According to r²SCAN+rVV10 on rescaled r²SCAN geometries, interstitial oxygen (O$_{\mathrm{i}}$) in Mo$_3$Si (Pm$\bar{3}$n) (in equilibrium with O$_2$ at 1 bar, compound phases excluded) (remark: not checked against measurements) has a log10 of the oxygen solubility (atoms per host atom) at 100 °C of -11.8, a log10 of the oxygen solubility (atoms per host atom) at 400 °C of -8.5 and a log10 of the oxygen solubility (atoms per host atom) at 800 °C of -6.9.
According to r2SCAN meta-GGA, silver on a lattice site (AgGe) in diamond-cubic Ge (total magnetization (μB): 1 for q = 0, 2 for q = -1) (remark: the spin is unsure; depends on the cell's size) has a ΔQ in the one-dimensional configuration coordinate diagram (0/-1) of 1.93 amu^½ Å and a max. atomic displacement, 0/-1 of 0.07 angstrom.
At the transition-state theory on HSE06-D3(BJ)//r²SCAN+rVV10 level, the reaction [C3H8Si]H* + RuO4 → [C3H8Si]ORuO2(OH)* at a full inhibitor layer of (dimethylamino)trimethylsilane (bound by SiMe3(NMe2) + H* → SiC3H9* + C2H7N; 2.8 per nm²), less one molecule per cell, on amorphous SiO$_2$ surface bearing 4.1 OH groups per nm² (1.45 nm² surface unit cell, gas-phase pressure of 10 Pa) (remark: not checked against measurements; one patch of a glass that a learned potential made; the slab has a lower form; with estimated vibrations) shows a log10 of the site-normalised net rate (s⁻¹) at 150 °C, parallel reactions not considered of -9.1, a log10 of the site-normalised net rate (s⁻¹) at 250 °C, parallel reactions not considered of -7.3 and a log10 of the site-normalised net rate (s⁻¹) at 350 °C, parallel reactions not considered of -6.1.
At the HSE06-D3//r²SCAN+rVV10 level, adsorption system of PH$_3$ on hydroxylated Al$_2$O$_3$(0001) (α phase), 15.3 bridging OH nm^-2 (intact molecule, surface coverage 0.73 nm^-2) (remark: not checked against measurements) shows an adsorption energy E$_{ads}$ (negative = exothermic) of -0.38 eV.